First-principles data

Formula, Symmetry, System, Theory, Remark, Result
amorphous InGaZnO4 of low density (4.75 g/cm³), -, "Zn atom (bonded to 4 O; 2.57 Å from the defect) at interstitial H (charge +1; as a hydroxyl; nearest metals Zn at 2.5 Å, In at 2.6 Å, Zn at 2.6 Å, In at 2.8 Å and In at 3.0 Å)", DFT (r2SCAN), such values missed their lab check; a learned potential made the glass, nuclear quadrupole coupling constant C_Q of ⁶⁷Zn -23.2 MHz; ηQ 0.71
Li2Rh3B2, Pbam, "r2SCAN structure, axes c < a < b", r2SCAN+SOC, -, Sharvin conductance per unit area through the (001) plane 0.385 ×10¹⁵ S/m²; Sharvin conductance per unit area through the (100) plane 0.316 ×10¹⁵ S/m²; Sharvin conductance per unit area through the (010) plane 0.280 ×10¹⁵ S/m²; Sharvin conductance per unit area through the (110) plane 0.303 ×10¹⁵ S/m²; Sharvin conductance per unit area through the (101) plane 0.363 ×10¹⁵ S/m²; Sharvin conductance per unit area through the (011) plane 0.372 ×10¹⁵ S/m²
GaN(10-10) with one NH2 on each surface Ga atom and one H on each surface N atom, -, "Mo atom (in ClMoO2; bonded to 2 O and Cl, and to 2 N of the surface) of the adsorbed product of the step N-H* + MoO2Cl2 → N-MoO2Cl* + HCl, coverage 1.01 per nm²", r2SCAN on r2SCAN+rVV10 geometries, the product may have lower forms, ground-state Bader charge of Mo 2.50 e
WC, "P-6m2, #187", "Na impurity, rich limits set by the pure elements or spontaneous vacancies, ignoring other compounds", RPBE on r2SCAN geometries, the same calculation in r2SCAN missed its lab check; may not be converged with the cell's size; this route is in doubt, "W-rich equilibrium activation enthalpy of diffusion via V_W, with its most stable site as the zero of energy 8.75 eV; C-rich equilibrium activation enthalpy of diffusion via V_W, with its most stable site as the zero of energy 8.35 eV"
GaF3(01-12) with a single extra GaF3 formula unit, -, "reaction Ga(acac)* + 2 F* → GaF2(acac)(g) at the added Ga atom (originally bonded to 6 F), 2.01 nm² cell", HSE06-D3(BJ)//r2SCAN+rVV10, not checked against measurements, ΔE_des of the etch product 2.17 eV
an isolated pair of neutral B and Ta atoms, -, "lowest electronic state found, classical scattering by the repulsive part of the potential, by centre-of-mass energy", scalar-relativistic PBE0, not checked against measurements, transport cross-section σtr at E = 100 eV 2.49 Å²; transport cross-section σtr at E = 300 eV 1.46 Å²; transport cross-section σtr at E = 1000 eV 0.704 Å²; transport cross-section σtr at E = 3000 eV 0.321 Å²
dimethylaluminum chloride on clean Cu(110), -, "coverage 0.93 per nm², intact", r2SCAN+rVV10, "this method missed its lab check; counts from the monomer, though the vapour can be largely dimers", binding energy to the surface (negative if bound) -2.03 eV
amorphous In-Ga oxide (In:Ga = 1:1), -, "In atom (bonded to 6 O; 3.64 Å from the defect) at interstitial H (charge -1; as H on metal; nearest metals In at 1.9 Å, In at 2.3 Å, In at 2.7 Å, In at 3.2 Å and Ga at 3.4 Å)", LAK on r2SCAN geometries, "such values missed their lab check, which had only other elements; a learned potential made the glass; usually not the lowest form at this charge", QCC C_Q for In-115 -356 MHz
α-cristobalite SiO2(101) slab with single (Q3) silanols at a coverage of 4.9 nm⁻², -, "surface O atom (bonded to H and Si, and to Al of the adsorbate; 0.2 Å above the adsorbate-free surface's top heavy atom) beside the adsorbed product of the step O-SiMe3* + Al2Me6 → O-Al2Me5* + SiMe4 (earlier: SiMe3(NMe2) binds at O-H and loses NMe2 as HNMe2), coverage 0.61 per nm²", r2SCAN+rVV10, the product may have lower forms, d(O–H) 0.97 Å; d(O–Si) 1.68 Å; length of the O-Al bond to the adsorbed species 1.98 Å
Pca2_1 Hf0.5Zr0.5O2 (011) slab in vacuum (12 cation layers), -, "polar axis c, Hf and Zr in alternate planes, with 3 H2O taken up on each face and 1 × (H⁺ taken off on the positive face and H⁺ added on the negative face) per 37 Å² cell", r2SCAN+rVV10, not checked against measurements, bond length averaged over cation layer 1 counting inward from the face toward which the polarization points 2.113 Å; bond length averaged over cation layer 2 counting inward from the face toward which the polarization points 2.151 Å; bond length averaged over cation layer 3 counting inward from the face toward which the polarization points 2.139 Å; bond length averaged over cation layer 4 counting inward from the face toward which the polarization points 2.140 Å; bond length averaged over cation layer 5 counting inward from the face toward which the polarization points 2.140 Å; bond length averaged over cation layer 6 counting inward from the face toward which the polarization points 2.139 Å
aqueous cleavage of the Ge-O bond of Ge(OH)3-OSiH3 (a cluster model of SiGe's oxide) by HO2⁻ (keeping its O-O bond), -, "3 further explicit waters, etchant at 1 mol/L, associative path", ωB97M-V/C-PCM//B3LYP-D4, this method missed its lab check, Gibbs free energy of the reactant complex relative to the separated reactants at 25 °C -16.1 kJ/mol; Gibbs free energy of the first transition state (Ge-O bond formation) relative to the separated reactants at 25 °C 0.2 kJ/mol; ΔG of the adduct intermediate with respect to the separate reactants at 25 °C -37.0 kJ/mol; ΔG‡(TS2) with respect to the separated reactants for Ge–O bond scission at 25 °C 12.4 kJ/mol; ΔGPC relative to isolated reactants (T = 25 °C) -12.0 kJ/mol
an O vacancy near the interface of orthorhombic Hf0.5Zr0.5O2(100) on amorphous SiO2, -, "2.1 Å into the amorphous SiO2 from interface 2, at a site bonded to 2 Si", TASK, one site in one model; a metastable level in HSE06; not converged with the cell's size; the same calculation in HSE06 missed its lab check, (+2/+1) charge transition level above the VBM of orthorhombic Hf0.5Zr0.5O2 1.86 eV
surface-hydroxylated m-HfO2(-111) (2.3 OH_t and 2.3 OH_br per nm²), -, "adsorbed product of the step O-H* + O-Hf(NMe2)3* → (O)2Hf(NMe2)2* + HNMe2 (earlier: Hf(NMe2)4 binds at O-H and loses NMe2 as HNMe2), coverage 0.76 per nm²", r2SCAN on r2SCAN+rVV10 geometries, the product may have lower forms, change in the vacuum energy level from the adsorbate-free to the adsorbate-covered surface -0.33 eV
4H-SiC, -, "migration of the Mo interstitial, path: the lowest for long-range travel within one plane, charge +1", DFT (r2SCAN), a rival form or path lies close; the supercell may bias an open shell's anisotropy; not checked against measurements, "lowest eigenvalue of the saddle-point elastic dipole tensor relative to the orientation-averaged ground state (positive for lattice expansion) -3.3 eV; ΔP2 (ΔP1 ≤ ΔP2 ≤ ΔP3), principal values of the saddle-point elastic dipole minus the orientation-averaged ground-state dipole, positive = expansive 7.0 eV; max. principal value of the migration dipole tensor, transition state minus orientational average of the ground state (> 0 for expansion) 16.1 eV"
gas-phase reaction ZrEt4 → ZrEt3 + Et, -, -, a collision-limit estimate on PBE0-D3(BJ), not checked against measurements, upper bound on log10(k∞/s⁻¹) at 200 °C -11.0; upper bound on log10(k∞/s⁻¹) at 300 °C -5.6; upper bound on log10(k∞/s⁻¹) at 400 °C -1.9
reaction CCHC* → CHC* + C* on Rh(111) precovered with 4.0 CO per nm², -, 1.01 nm² cell, harmonic transition-state theory on optB88-vdW//rev-vdW-DF2, the same calculation in rev-vdW-DF2 missed its lab check on clean surfaces' barriers, "log10(kf/s⁻¹) at 200 °C 0.7; log10(kf/s⁻¹) at 300 °C 3.0; log10(kf/s⁻¹) at 400 °C 4.6; log10 of the reverse rate constant in s⁻¹ at 300 °C, per site at unit coverages 4.1"
reactant-side complex on the gas-phase pathway from MoCl5 + SiH(OSiH3)3 to Mo(Si(OSiH3)3)Cl4 + HCl, -, doublet; second reactant: a molecular model of a hydride; surface modeled: silica, PW6B95-D3(BJ)//ωB97X-D3(BJ), not checked against measurements, "H(298 K) − ΣH(free reactants, 298 K) -49.8 kJ/mol"
an adlayer of Me-amd on Ru(0001), -, "1.02 nm² cell, Me-amd: N,N'-dimethylacetamidinate", RPBE//rev-vdW-DF2, "not checked against measurements; a forced packing, past saturation", "average formation energy per adsorbate at a coverage of 4.9 nm⁻², relative to gas-phase CH4, NH3 and H2 7.08 eV; average formation energy per adsorbate at a coverage of 5.9 nm⁻², relative to gas-phase CH4, NH3 and H2 8.13 eV"
H-covered diamond(001)-2×1, -, "reaction H* + H* → H2(g) (recombinative desorption) at the two atoms of one dimer (C-H and C-H), 1.01 nm² cell", r2SCAN+rVV10, -, change in zero-point energy on reaction to the separated products -0.38 eV
gaseous CoF2(NH2), -, name: amidodifluorocobalt, B2GP-PLYP-D3(BJ)//ωB97X-D3(BJ), not checked against measurements, vertical ionization energy 10.53 eV; vertical electron affinity 2.59 eV
wet-etch step in which HCl in water breaks the Sc-N bond of the ScN cluster model Sc(OH)2(H2O)-NHSc(OH)2(H2O), -, "3 further explicit waters, etchant at 1 mol/L, its parts already together, a path on which the metal first binds the new group", ωB97M-V/SMD//B3LYP-D4, "this method missed its lab check; includes the metal's uptake of water; the metal may hold too few waters; forms with a further bridge, which can be much lower, were left out", "Gibbs free energy of the reactant complex relative to the separated reactants at 25 °C -127.2 kJ/mol; Gibbs free energy of the first transition state (Sc-Cl bond formation) relative to the separated reactants at 25 °C -79.2 kJ/mol; free energy at 25 °C of the intermediate with the bond unbroken and a new non-aqua ligand on the metal centre, relative to the isolated reactants -125.3 kJ/mol; free-energy change from the separated reactants to the second transition state (Sc–N bond scission accompanied by hydrogen transfer) at 25 °C -61.1 kJ/mol; ΔGPC relative to isolated reactants (T = 25 °C) -153.1 kJ/mol"
MeCpH adsorbed on Al/Sc-terminated Al3Sc(111), -, MeCpH: 1-methylcyclopentadiene, detailed balance with unit sticking on r2SCAN+rVV10//rev-vdW-DF2, the same calculation in rev-vdW-DF2 missed its lab check on binding energies, lg(k_des/s⁻¹) at T = 200 °C 4.1; lg(k_des/s⁻¹) at T = 300 °C 6.5; lg(k_des/s⁻¹) at T = 400 °C 8.2
bare W(110) versus amorphous SiO2 with 4.1 OH per nm², -, "initial uptake of tetrakis(dimethylamido)zirconium after the inhibitor bis(dimethylamino)dimethylsilane (100 Pa; a full layer wherever it stays), precursor at 10 Pa", transition-state theory on rev-vdW-DF2//r2SCAN+rVV10 (no better than guessing on published processes), "this method missed its lab check on sticking probabilities; first steps on ideal surfaces, not a film's selectivity; one patch of a glass that a learned potential made; the slab has a lower form; this approach missed its lab check on selectivity; uptake on SiO2 may be too high; uptake on W(110) may be too high", log10 uptake rate on W(110) minus log10 uptake rate on SiO2 at 150 °C -10.3; log10 uptake rate on W(110) minus log10 uptake rate on SiO2 at 250 °C -8.7
gaseous SiCpH, -, name: (cyclopentadienyl)hydridosilicon, B2GP-PLYP-D3(BJ)//ωB97X-D3(BJ), not checked against measurements, vertical ionization energy 8.28 eV; adiabatic ionization energy 7.44 eV; vertical electron affinity 0.07 eV; AEA (anion rearranges) 0.49 eV; vertical detachment energy of the rearranged anion 1.10 eV